r2SCAN gives Rh₂Ni₃Se₈ (space group C2/m) a states at the Fermi level per eV per atom of its element (Ni 3d) of 0.33, a states at the Fermi level per eV per atom of its element (Rh 4d) of 0.45 and a states at the Fermi level per eV per atom of its element (Se 4p) of 0.36.
r2SCAN predicts that Mn₂LaB₆ (space group Immm) has a states at the Fermi level per eV per atom of its element (La 5d) of 0.19, a states at the Fermi level per eV per atom of its element (La 4f) of 0.11, a states at the Fermi level per eV per atom of its element (Mn 3d) of 0.55 and a states at the Fermi level per eV per atom of its element (B 2p) of 0.12.
HSE06 gives Bi₃Ba₅F (space group I4/mcm) a calculated least direct gap of 1.04 eV, a calculated band gap with spin-orbit coupling of 0.50 eV and a calculated least direct gap with spin-orbit coupling of 0.55 eV.
r2SCAN predicts that YHPo (space group P-6m2) has a field gradient Vzz (Po) of 19.9 ×10²¹ V/m² and a field gradient's asymmetry (Po) of 0.00.
r2SCAN+rVV10 shifted to the HSE06 gap predicts that LiTlPaCl6 (space group P-31c) has a refractive index at long wavelengths of 1.73, an electronic permittivity of 2.98, a refractive index at 589 nm of 1.75, a birefringence at long wavelengths of 0.000, a birefringence at 589 nm of 0.001 and a Abbe number of 40.
r2SCAN predicts that NiMg₂Si₂ (space group C2/m) has a mean Bader charge (Mg) of 1.61 e, a mean Bader charge (Ni) of -1.02 e and a mean Bader charge (Si) of -1.10 e.
r2SCAN gives Ga₃MnY₃ (space group C2/m) a mean Bader basin volume (Y) of 17.8 Å³, a mean Bader basin volume (Mn) of 19.2 Å³ and a mean Bader basin volume (Ga) of 28.2 Å³.
r2SCAN+rVV10 gives HfDy₃Rb₃S₈ (space group R-3m) (remark: 4f levels left out) a calculated band gap of 2.26 eV.
HSE06 predicts that Zn₃TeSe₂ (space group Cc) has a calculated least direct gap of 2.28 eV, a calculated band gap with spin-orbit coupling of 2.09 eV and a calculated least direct gap with spin-orbit coupling of 2.09 eV.
r2SCAN gives AuPd₃Sr₂Si₄ (space group P-4m2) an electrons per atom (filled shells, Pd 4d) of 9.3, a band centre from the Fermi level (filled shells, Pd 4d) of -3.62 eV, an electrons per atom (filled shells, Au 5d) of 9.6, a band centre from the Fermi level (filled shells, Au 5d) of -5.48 eV, an electrons per atom (filled shells, Si 3p) of 3.1 and a band centre from the Fermi level (filled shells, Si 3p) of -3.23 eV.
r2SCAN shifted to the HSE06 gap predicts that BeAgCsF₄ (space group P2₁/m) has an onset of direct absorption at 1 per μm of 5.52 eV, a calculated onset above band gap of 0.85 eV, an onset of direct absorption at 10 per μm of 7.52 eV, a direct absorption at 589 nm of 0.00 per μm and an efficiency of an ideal solar cell 0.5 μm thick by direct absorption of 0.0 %.
r2SCAN+U gives CeLiCs₂Br₆ elpasolite an energy above hull of 1 meV/atom and a density of 4.13 g/cm³.